Computed values

crystal, symmetry, system, theory, remark, surface energy [J/m2]
Li12K3RbSi4O16(211) surface, I4/m, -, r²SCAN, may be polar, 0.8
Mg3Li2Si2(0001) surface, R3m, -, r²SCAN+rVV10, -, 0.7
SnTa(110) surface, P213, -, r²SCAN, -, 1.5
AgGa3(NO2)4(NO3)16, P1, (011) surface, r²SCAN+rVV10, -, 0.2
Ga2La(10-12) surface, P6/mmm, -, r²SCAN, -, 1.2
Rh3Fe4(40-1) surface, C2/m, -, r²SCAN, -, 2.3
AgSb2Te4(0001) surface, R-3m, -, r²SCAN+D4, -, 0.1
magnesium fluoride(111) surface, Pa-3, -, r²SCAN, -, 0.7